Compound; Symmetry; Case; Functional; Remark; Result
4H-SiC; -; vanadium on the Si site, 4H polytype, charge 0, spin 1/2, on the quasi-cubic site of Si, about Cs symmetry, nucleus: Si with 4 C at 1.87 to 1.90 Å, 3.07 Å from the atom with the most spin, mean of 2 alike; r2SCAN on HSE06 geometries; -; N↑ − N↓ in the atom's Voronoi cell 0.008 electrons
hydroxylated bixbyite-type Y₂O₃(111) (3.1 bridging OH nm⁻²); -; "band of the skeletal bend at Mo bonded to Cl and three O (mixed with the skeletal bend at Y bonded to six O; Y-O stretch of O bonded to Mo and Y; 2 modes per cell) at the reacting site after the step O-H* + MoO2Cl2 → O-MoO2Cl* + HCl, 1.9 nm² cell"; r2SCAN+rVV10; the product may have lower forms; participation of the named motion in the band 47 %
β-Ga2O3; C2/m; Ti on Ga's site, on the Ga site with 6 O neighbours at a mean 2.00 Å, net spin 0 μB at charge +1 and 1 μB at charge 0; HISS; "the host also self-traps holes; such barriers missed their lab check, and real ones can be far lower"; "classical hole trapping barrier from configuration-coordinate potential energy curves, defect charge 0 before capture 1.64 eV; Marcus barrier for hole capture in charge state 0 1.37 eV"
gaseous CoCp; -; name: (cyclopentadienyl)cobalt; binary-encounter-Bethe (BEB) theory on G0W0 levels//ωB97X-D3(BJ); not checked against measurements; "total electron impact ionisation cross-section at 50 eV 16.2 Å²; total electron impact ionisation cross-section at 70 eV 17.3 Å²; total electron impact ionisation cross-section at 100 eV 17.1 Å²; total electron impact ionisation cross-section at 200 eV 14.3 Å²; total electron impact ionisation cross-section at 500 eV 8.88 Å²; total electron impact ionisation cross-section at 1000 eV 5.55 Å²"
SiH(NMe2)3 adsorbed on fluorinated rutile SnO2(110), with 4.7 terminal F and 4.7 bridging F per nm²; -; coverage 0.78 per nm², reacted: its Si on 1 F, rearranged, and in the adsorbate 1 Si-H bond opened and 1 N-H bond formed; RPBE-D3//r2SCAN+rVV10; "not checked against measurements; electrons probably enter the slab's conduction band, so it's sensitive to the cell and method; depends on the slab's thickness; other products may be lower"; reactive adsorption energy from the gas (negative if exothermic) -3.70 eV
bare Ru(0001); -; band of the Si-H stretch of SiH bonded to three Ru (one mode per cell) at the reacting site before the step SiH2* → SiH* + H* (earlier: SiH4 dissociates at its bond to H, then the fragment gives H to the face), 1.0 nm² cell; rev-vdW-DF2; one H had left the Si atom beforehand, which the equation doesn't show; average interatomic distance in the bonds that stretch 1.503 Å
MoS2; -; recoiling S atom, 2H polytype, bonded to 3 Mo, 150-atom cell at 0 K, at r2SCAN+rVV10's lattice, kicked along [0.8 -1 0.2 -0.14], 60° from pointing at a bonded neighbour, on a line that passes 1.4 Å from the S atom 2.8 Å ahead; r2SCAN molecular dynamics; -; "peak kinetic energy of any non-PKA atom (6.91 eV recoil) 1.2 eV; peak kinetic energy of any non-PKA atom (8.29 eV recoil) 0.9 eV; peak kinetic energy of any non-PKA atom (9.95 eV recoil) 0.6 eV; peak kinetic energy of any non-PKA atom (11.9 eV recoil) 1.1 eV; peak kinetic energy of any non-PKA atom (13.1 eV recoil) 0.7 eV; peak kinetic energy of any non-PKA atom (14.3 eV recoil) 1.0 eV"
BiSbTe₃; P2/m; Clᵢ defect, an ordered alloy; HSE06; "a lower state may be missing; this method missed its lab check"; "most positive stable charge state 1 e; lowest stable charge state -1 e"
Ta; Im-3m; I randomly substituted for Ta, 3.0 per 100 lattice sites, atoms at rest, averaged over directions; r2SCAN + Kubo-Greenwood on PBEsol geometries; -; "residual (zero-temperature) resistivity 22.0 μΩ-cm; residual resistivity per unit defect concentration 7.3 μΩ cm per % of sites"
ordered Hf₀.₅Zr₀.₅O₂; Pc; Y_Hf–Sc_Hf pair, polar orthorhombic phase, Hf and Zr in alternate (001) planes, charge -1, spin 1/2, about C1 symmetry, nucleus: Y with 7 O at 2.16 to 2.43 Å, part of the defect, 2.43 Å from the atom with the most spin; DD-PBE0 on HSE06 geometries; this charge is never the stable one; N↑ − N↓ in the atom's Voronoi cell 0.005 electrons
amorphous indium zinc oxide with an atomic In:Zn ratio of 2:1; -; "O atom (bonded to 2 In and 1 Zn; 1.79 Å from the defect) at interstitial H (charge -1; as a hydroxyl; nearest metals Zn at 2.1 Å, Zn at 2.4 Å, In at 2.7 Å, In at 2.8 Å and In at 2.9 Å)"; LAK on r2SCAN geometries; "such values missed their lab check; a learned potential made the glass; it may ionize in a larger cell; metals trap two of the electrons, and in HSE06 such forms are almost never as stable as charge +1"; ¹⁷O quadrupolar coupling constant C_Q -2.68 MHz
o-HfO₂; Pca2₁; V_O–C_O pair, charge +1, spin 1/2, on the O site with 4 Hf at a mean 2.18 Å and the O site with 4 Hf at a mean 2.18 Å, about C1 symmetry, nucleus: Hf with 6 O at 2.06 to 2.25 Å and 1 C at 2.32 Å, 2.32 Å from the atom with the most spin; DD-PBE0 on HSE06 geometries; "this charge is never the stable one; the electron may be partly the host's own; the isotropic part lacks core polarization"; "isotropic hyperfine coupling constant of ¹⁷⁷Hf 64.2 MHz; dipolar ¹⁷⁷Hf hyperfine coupling constant T (A∥ = a_iso + 2T) 6.50 MHz"
Ir(111) with fcc-site O at one-quarter-monolayer coverage in a (2×2) arrangement; -; "band of the antisymmetric Ru-C stretch of CH bonded to two C and Ru (mixed with the skeletal bend at C bonded to three C and Ru; skeletal bend at CH bonded to two C and Ru; the lower in wavenumber of 2 such; one mode per cell) at the reacting site after the step Ru(EtCp)2 → C14H17Ru* + H* (Ru(EtCp)2 dissociates at a C-H bond of an ethyl's CH3), 1.0 nm² cell"; r2SCAN+rVV10; "not checked against measurements; the product may have lower forms"; infrared intensity I⊥ (per cell, field perpendicular to the surface plane) 0.3 km/mol
clean Si(001)-(2×1) surface with As as the topmost atomic layer; -; reaction Ga (adatom) + As (top layer) → Ga (top layer) + As (adatom) (an adatom's exchange into the top layer), 2.36 nm² cell; rev-vdW-DF2//r2SCAN+rVV10; not checked against measurements; "energy barrier 1.49 eV; reverse activation energy 1.03 eV"
reaction Al(iPr-amd)(CH3)* → Al(iPr-amd)* + CH3* on Al-terminated Ni2Al3(10-11); -; iPr-amd: N,N'-diisopropylacetamidinate; harmonic transition-state theory on r2SCAN+rVV10//rev-vdW-DF2; "the same calculation in rev-vdW-DF2 missed its lab check on barriers; a much lower path may exist"; "log10(k1/s⁻¹), forward step, T = 200 °C 1.3; log10(k1/s⁻¹), forward step, T = 300 °C 3.8; log10(k1/s⁻¹), forward step, T = 400 °C 5.5; log10 kb (s⁻¹ per site, unit coverages) at 300 °C 6.8"
amorphous mixed oxide of indium, gallium and zinc in the atomic proportions 2:1:3; -; Ga atom (bonded to 4 O at 1.82 to 1.89 Å), defect-free, quenched sample 4; r2SCAN with semicore states; "such values missed their lab check; a learned potential made the glass"; C_Q(⁷¹Ga) 19.7 MHz
bixbyite-structure In₂O₃(111) carrying 3.4 bridging F per square nanometre after fluorination; -; recoil ejection of O from the surface, kick along the outward normal to the O atom, which has 3 O-In bonds to the surface and lies 0.63 Å below the highest atom, 1.78 nm² cell at 0 K; r²SCAN; not checked against measurements; frozen-geometry removal energy E_rem of neutral O 6.26 eV
protolytic elimination of HI from TaI₅ + PH₃ to form Ta(PH₂)I₄ in the gas phase; -; -; ωB97X-D3(BJ); -; "entropy change of the reaction at 298 K and 1 bar 6.1 J/(mol K); zero-point vibrational energy contribution to the heat of reaction -2.3 kJ/mol"
the gas-phase dissociative ionization e⁻ + Sc(OH)(OEt)2 → Sc(OH)(OEt) + OEt⁺ (rearranged) + 2 e⁻; -; -; ωB97M-V//ωB97X-D3(BJ); not checked against measurements; thermochemical threshold at 0 K 11.11 eV
Ru atom inserted into amorphous TeO₂; -; charge +4, Fermi level at mid-gap, mean over cells' lowest sites; DD-PBE0 on r2SCAN geometries; "not checked against measurements; a learned potential made the glass"; solution energy relative to an isolated Ru atom -3.88 eV
the reaction HI* → H* + I* on Al-terminated Al3Ta(110) precovered with 6.5 I per nm²; -; 1.4 nm² cell; RPBE//rev-vdW-DF2; "the surface itself rearranges; the layer rearranges into a lower form than its reference; the layer rearranges into a higher form than its reference, and a lower one may exist; an adsorbed state may be short-lived; the layer has a lower arrangement that the search missed; the products may have a lower form, or attract"; reverse activation energy relative to the separately adsorbed products 0.89 eV
amorphous mixed oxide of indium, gallium and zinc in the atomic proportions 3:2:1; -; "O atom (bonded to 2 In and 1 Ga; 2.81 Å from the defect) at an O vacancy holding one H (charge -1; as H on metal; the missing O was bonded to 1 In and 2 Ga; nearest metals Ga at 1.8 Å, In at 2.4 Å, Ga at 2.8 Å, In at 3.4 Å and Ga at 3.5 Å)"; r²SCAN; "not checked against measurements; a learned potential made the glass; it may ionize in a larger cell; metals trap two of the electrons, and in HSE06 such forms are almost never as stable as charge +1; without the cell's charged background, about 0.2 eV higher per unit of positive charge; with the core hole its sign may differ"; "initial-state contribution to the O 1s binding energy shift from the average over O atoms in the defect-free film -0.19 eV; O 1s binding energy shift without final-state effects, relative to the same atom in the absence of the defect -0.04 eV"
amorphous Al3O3N; -; reaction Al-O + HBr → Al-Br + H-O of one molecule with one Al-O bond, at one 1.76 Å bond picked as typical, with the attacked Al bonded to 2 O and 2 N, and the leaving O to 3 Al at angles of 93° and 137° to the bond; PBE0-D3(BJ) on r2SCAN+rVV10 geometries; "a learned potential made the glass; the attacked bond doesn't fully break"; "calculated HOMO–LUMO gap of the transition-state cell at Γ 5.52 eV; calculated band gap Eg of the simulation cell (Γ point, product) 5.59 eV"
single Rh-for-Zr substitution 4.6 Å under the terminating Si plane of ZrSi₂(021); -; axes c < a < b; rev-vdW-DF2; -; "vertical position of Rh above the clean surface's outermost atoms -4.70 Å; shift of Rh from its lattice site 0.56 Å; nearest-neighbor Rh–Si distance 2.42 Å; partial charge on Rh from Bader analysis -0.79 e; largest shift in a host atom's position 0.19 Å"